{"compound": "otherwise H-covered Si(001)-2×1 with rebonded SB steps", "system": "reaction PH3(g) → PH2* + H* (dissociative adsorption) at two neighbouring rebonded atoms at a step's foot (bare Si and bare Si), 4.73 nm² cell", "method": "rev-vdW-DF2//r2SCAN+rVV10", "remark": "not checked against measurements", "adsorption energy prior to reaction, negative for binding [eV]": -1.06, "product energy referenced to the separated reactants [eV]": -2.56}
{"compound": "hydrogen-terminated Ge(111) surface", "system": "reaction Si3H8(g) + H* → Si2H5* + SiH4(g) (exchange with a surface group; the molecule's Si atom gives one of its own H atoms to the leaving group, and takes the surface's) at a surface Ge atom, surface cell area 1.25 nm²", "method": "r2SCAN+rVV10", "remark": "not checked against measurements", "adsorption energy prior to reaction, negative for binding [eV]": -0.29, "energy of the separated products relative to the separated reactants [eV]": -0.49, "reaction energy ΔE, separated reactants → adsorbed products (before desorption) [eV]": -0.65, "E_des of the gaseous product [eV]": 0.17}
{"compound": "Si(001)-(2×1) with spectator H adatoms and a single Ge atom in the closest equivalent top-layer site without a direct bond to the reaction site", "system": "reaction Si2H6(g) → SiH3* + SiH3* (dissociative adsorption) at the two atoms of one dimer (bare Si and bare Si), surface cell area 2.36 nm²", "method": "rev-vdW-DF2//r2SCAN+rVV10", "remark": "not checked against measurements", "adsorption energy prior to reaction, negative for binding [eV]": -0.42, "product energy referenced to the separated reactants [eV]": -2.50}
{"compound": "amorphous Al2O3 with 7.2 F per nm²", "system": "ligand transfer F* + BCl3 → Cl* + BFCl2, which hands Cl to a top Al atom (originally bonded to 2 O and 2 F), 1.11 nm² cell", "method": "rev-vdW-DF2//r2SCAN+rVV10", "remark": "not checked against measurements; one patch of a glass that a learned potential made; the surface is metastable, as it has a lower form", "pre-reaction adsorption energy, negative for a bound state [eV]": -0.40, "ΔE (separated reactants → separated products) [eV]": -0.31, "reaction energy before product desorption, relative to the separated reactants [eV]": -0.71, "desorption energy (E_des) of the gas-phase product [eV]": 0.40}
{"compound": "hydroxylated α-cristobalite SiO2(101) surface with a single-silanol density of 4.9 OH/nm²", "system": "etch step (*O)3Si(OH) + COF2(g) → (*O)3SiF + COF(OH)(g) (COF2 replacing OH), surface unit cell of 1.63 nm²", "method": "r2SCAN+rVV10", "remark": "not checked against measurements", "pre-reaction adsorption energy, negative for a bound state [eV]": -0.46, "ΔE (separated reactants → separated products) [eV]": -0.72, "reaction energy before product desorption, relative to the separated reactants [eV]": -1.48, "desorption energy (E_des) of the gas-phase product [eV]": 0.76}
{"compound": "bare (0001) surface of β-Si3N4", "system": "etch step COF2(g) → COF (on 1 N and 1 Si) + F (on 1 Si) (COF2 breaking its C-F bond), 1.50 nm² supercell", "method": "RPBE//r2SCAN+rVV10", "remark": "not checked against measurements; the path starts from an adduct; the surface is metastable, as it has a lower form", "pre-reaction adsorption energy (negative = favorable) [eV]": -2.00}
{"compound": "OH-terminated β-Ga2O3(010) with 5.8 terminal OH/nm² plus 5.8 bridging OH/nm²", "system": "reaction O-H* + GaMe3 → O-GaMe2* + CH4 (first ligand exchange), surface cell area 1.37 nm²", "method": "RPBE//r2SCAN+rVV10", "remark": "not checked against measurements", "adsorption energy prior to reaction, negative for binding [eV]": 0.11, "energy of the separated products relative to the separated reactants [eV]": -0.91, "reaction energy ΔE, separated reactants → adsorbed products (before desorption) [eV]": -0.73, "E_des of the gaseous product [eV]": -0.18}
{"compound": "hydroxylated monoclinic HfO2(001), with 7.6 bridging OH per nm²", "system": "reaction O-H* + WF6 → O-WF5* + HF (first ligand exchange), 1.06 nm² surface cell", "method": "r2SCAN+rVV10", "remark": "not checked against measurements", "adsorption energy prior to reaction (negative values indicate binding) [eV]": -1.65, "ΔE_rxn (separated reactants → separated products, best site found) [eV]": -1.33}